Computed values

compound, symmetry, system, method, remark, "distance from the Y atom to its nearest neighbour, O (charge +2) [Å]", displacement of the Y atom from the lattice site (charge +2) [Å], "distance from the Y atom to its nearest neighbour, O (charge +1) [Å]", displacement of the Y atom from the lattice site (charge +1) [Å], "distance from the Y atom to its nearest neighbour, O (charge 0) [Å]", displacement of the Y atom from the lattice site (charge 0) [Å]
Ga1 In1 O4 Zn1, R3m, substitutional Y impurity at the Ga site (Y_Ga), DD-RSH-CAM, this charge state isn't settled, 2.04, 0.46, 2.11, 0.02, 2.11, 0.03